Simulation summary

Calculations on hexagonal ThRu$_{3}$B$_{2}$(21$\bar{3}$1) surface (space group P6/mmm, No. 191) with r²SCAN yield an E$_{surf}$ of 2.16 J/m^2. With r²SCAN, we obtain for the (21-30) surface of TlSc4Se3 (space group P63/mmc) (remark: perhaps lowered by a distortion) an E$_{surf}$ of 0.85 J/m^2. With r²SCAN, we obtain for tetragonal Zr$_{4}$AuIn$_{3}$(110) surface (space group P4/mmm, No. 123) an E$_{surf}$ of 1.39 J/m^2. Calculations on CrB-type HfAl(061) surface with r²SCAN yield an E$_{surf}$ of 2.01 J/m^2. Calculations on tetragonal ordered GaSb$_{0.75}$As$_{0.25}$(101) surface (space group I$\bar{4}$2m, No. 121) with r2SCAN+rVV10 yield an E$_{surf}$ of 0.84 J/m^2. With r²SCAN, we obtain for orthorhombic Pd$_{2}$S(010) surface (space group Cmcm, No. 63) an E$_{surf}$ of 0.07 J/m^2. Calculations on rhombohedral HoSbTe$_{3}$(0001) surface (space group R3m, No. 160) with r2SCAN+rVV10 (remark: may be polar) yield an E$_{surf}$ of 0.25 J/m^2. Calculations on the (0001) surface of Ti3SnN2 (space group P63/mmc) with r²SCAN yield an E$_{surf}$ of 1.46 J/m^2. Calculations on hexagonal Ce$_{2}$Co$_{12}$P$_{7}$(11$\bar{2}$1) surface (space group P$\bar{6}$, No. 174) with r²SCAN yield an E$_{surf}$ of 1.83 J/m^2. Calculations on tetragonal SrCu$_{9}$Si$_{2}$(310) surface (space group I4$_{1}$/amd, No. 141) with r²SCAN yield an E$_{surf}$ of 1.34 J/m^2. With r2SCAN+rVV10, we obtain for orthorhombic BaIn$_{2}$Te$_{4}$(131) surface (space group Cccm, No. 66) an E$_{surf}$ of 0.41 J/m^2. With r²SCAN, we obtain for spinel Y$_{2}$ZnSe$_{4}$(100) surface an E$_{surf}$ of 0.55 J/m^2.